[rev-vdW-DF2//r²SCAN+rVV10] clean W(110), reaction [C5H4N]* + Mo(cht)(CO)3 → [C5H4N]Mo(cht)(CO)2* + CO (Mo(cht)(CO)3 = tricarbonyl(cycloheptatriene)molybdenum) at a full inhibitor layer of pyridine (bound by pyridine → C5H4N* + ½ H2; 4.7 per nm²), 1.48 nm² cell (remark: not checked against measurements; a higher saddle may lie on the way; a spectator ligand has slipped on or left its metal; an unconfirmed saddle): apparent activation energy relative to the separated reactants = 2.40 eV, barrier height measured from the adsorbed state = 2.94 eV
[HSE06-D3(BJ)//r²SCAN+rVV10] amorphous Al2O3 surface bearing 7.2 OH groups per nm², reaction O-H* + WOCl4 → O-WOCl3* + HCl at a full inhibitor layer of (dimethylamino)trimethylsilane (bound by SiMe3(NMe2) + H* → SiC3H9* + C2H7N; 2.7 per nm²), 1.11 nm² cell (remark: not checked against measurements; one patch of a glass that a learned potential made; the slab has a lower form): apparent activation energy relative to the separated reactants = 0.51 eV, barrier height measured from the adsorbed state = 1.40 eV, change in transition-state energy due to the inhibitor (inhibited − uninhibited, most favorable site on each) = 2.01 eV, ΔE_rxn (separated reactants → adsorbed products) = 0.22 eV, reaction energy from the separated reactants to the separated products = 0.15 eV
[optB88-vdW//r²SCAN+rVV10] amorphous HfO2 surface bearing 6.7 OH groups per nm², reaction [C5H7O2]* + HfCpCl3 → Cl* + [C5H7O2]Hf(C5H5)Cl2* (HfCpCl3 = trichloro(cyclopentadienyl)hafnium) at a full inhibitor layer of acetylacetone (enol) (bound by Hacac + OH* → C5H7O2* + H2O; 3.3 per nm²), 1.19 nm² cell (remark: not checked against measurements; from a constrained structure, not a true saddle; one patch of a glass that a learned potential made; the true top may be higher): apparent activation energy relative to the separated reactants = 0.66 eV
[r²SCAN+rVV10] bare cubic TaN(100), distorted, reaction [C2H5O]* + HfCl4 → Cl* + [C2H5O]HfCl3 at a full inhibitor layer of ethanol (bound by EtOH → C2H5O* + ½ H2; 7.8 per nm²), 1.54 nm² cell (remark: not checked against measurements; a structure isn't fully relaxed; from a constrained structure, not a true saddle; its electronic state is in doubt; the ideal slab's distortion is peculiar to this cell): apparent activation energy relative to the separated reactants = 4.33 eV, barrier height measured from the adsorbed state = 4.70 eV
[rev-vdW-DF2//r²SCAN+rVV10] clean Cu(111), reaction [C3H7O]* + HfCp(NMe2)3 → NMe2* + [C3H7O]Hf(C5H5)(NMe2)2 (HfCp(NMe2)3 = (cyclopentadienyl)tris(dimethylamido)hafnium) at a full inhibitor layer of isopropanol (bound by iPrOH → C3H7O* + ½ H2; 3.4 per nm²), less one molecule per cell,, 1.48 nm² cell (remark: not checked against measurements; a lower path may exist): apparent activation energy relative to the separated reactants = 0.83 eV, barrier height measured from the adsorbed state = 1.75 eV
[rev-vdW-DF2//r²SCAN+rVV10] clean (100) surface of TiN, reaction MoO2Cl2 → MoO2Cl* + Cl* at a full inhibitor layer of 1,2-ethanedithiol (bound by ethanedithiol → C2H5S2* + ½ H2; 3.4 per nm²), 1.78 nm² cell (remark: not checked against measurements; from a constrained structure, not a true saddle; the inhibitors move aside, over an unknown barrier; the reference layer relaxed to a lower form): apparent activation energy relative to the separated reactants = -0.83 eV, barrier height measured from the adsorbed state = 0.87 eV, change in transition-state energy due to the inhibitor (inhibited − uninhibited, most favorable site on each) = 2.42 eV
[rev-vdW-DF2//r²SCAN+rVV10] model of the native oxide film on cobalt, wurtzite CoO(0001) with bridging OH at a surface density of 5.7 nm⁻², reaction O-H* + Hf(NMe2)4 → O-Hf(NMe2)3* + HNMe2 (Hf(NMe2)4 = tetrakis(dimethylamido)hafnium) at a full inhibitor layer of bis(dimethylamino)dimethylsilane (bound by SiMe2(NMe2)2 + H* → SiC4H12N* + C2H7N; 2.8 per nm²), less one molecule per cell,, 1.40 nm² cell (remark: not checked against measurements; from a constrained structure, not a true saddle; this method nearly closes the oxide's gap): apparent activation energy relative to the separated reactants = -0.08 eV, barrier height measured from the adsorbed state = 0.63 eV
[optB88-vdW//r²SCAN+rVV10] clean Ru(0001), reaction HfCp2Me2 → Hf(C5H5)Me2* + C5H5* (HfCp2Me2 = bis(cyclopentadienyl)dimethylhafnium) at a full inhibitor layer of acetic acid (bound by AcOH → C2H3O2* + ½ H2; 7.6 per nm²), less one molecule per cell,, 1.57 nm² cell (remark: not checked against measurements; a surface atom is drawn up, over an unknown barrier; from a constrained structure, not a true saddle; its electronic state is in doubt): apparent activation energy relative to the separated reactants = 5.41 eV, barrier height measured from the adsorbed state = 6.05 eV
[r²SCAN+rVV10] amorphous SiO2 surface bearing 4.1 OH groups per nm², reaction O-H* + RuO4 → O-RuO3(OH)* at a full inhibitor layer of (dimethylamino)dimethyl(octyl)silane (bound by SiMe2(nOct)(NMe2) + H* → SiC10H23* + C2H7N; 2.8 per nm²), 1.45 nm² cell (remark: not checked against measurements; an unconfirmed saddle; one patch of a glass that a learned potential made; the slab has a lower form): apparent activation energy relative to the separated reactants = 1.13 eV, barrier height measured from the adsorbed state = 1.78 eV, change in transition-state energy due to the inhibitor (inhibited − uninhibited, most favorable site on each) = 0.49 eV
[r²SCAN+rVV10] a-Si3N4 slab terminated by NH2 (4.3 nm⁻²) and NH (4.3 nm⁻²), reaction Mo(CO)6 → MoC6O6(NH2)* (in which the surface's Si-N bond parts, with what it took from the surface in brackets) at a full inhibitor layer of octylphosphonic acid (bound by OctPO3H2 + NH2* → PC8H18O3* + NH3; 4.3 per nm²), less one molecule per cell,, 1.16 nm² cell (remark: not checked against measurements; from a constrained structure, not a true saddle; its edge-sharing tetrahedra may be unusually reactive; one patch of a glass that a learned potential made; the reference layer relaxed to a lower form; the slab has a lower form): apparent activation energy relative to the separated reactants = 3.87 eV, barrier height measured from the adsorbed state = 4.36 eV, change in transition-state energy due to the inhibitor (inhibited − uninhibited, most favorable site on each) = 2.87 eV
[rev-vdW-DF2//r²SCAN+rVV10] OH-terminated disordered RuO2 layer on Ru(0001) at 3.8 OH/nm², modelling native ruthenium oxide, reaction O-H* + Ru(tmm)(CO)3 → O-Ru(CO)3(tmm·H)* (Ru(tmm)(CO)3 = tricarbonyl(trimethylenemethane)ruthenium) at a full inhibitor layer of bis(dimethylamino)dimethylsilane (bound by SiMe2(NMe2)2 + H* → SiC4H12N* + C2H7N; 1.9 per nm²), less one molecule per cell,, 1.57 nm² cell (remark: not checked against measurements; from a constrained structure, not a true saddle; its electronic state is in doubt; one patch of a glass that a learned potential made; the true top may be higher): apparent activation energy relative to the separated reactants = 0.23 eV, change in transition-state energy due to the inhibitor (inhibited − uninhibited, most favorable site on each) = 0.13 eV
[r²SCAN+rVV10] clean Ir(111), reaction Hf(NMe2)4 → C8H23HfN4* + H* (by C-H scission; Hf(NMe2)4 = tetrakis(dimethylamido)hafnium) at a full inhibitor layer of aniline (bound by aniline → aniline*; 1.3 per nm²), 1.59 nm² cell (remark: not checked against measurements; an unconfirmed saddle): apparent activation energy relative to the separated reactants = -0.77 eV, barrier height measured from the adsorbed state = 0.59 eV, change in transition-state energy due to the inhibitor (inhibited − uninhibited, most favorable site on each) = 2.71 eV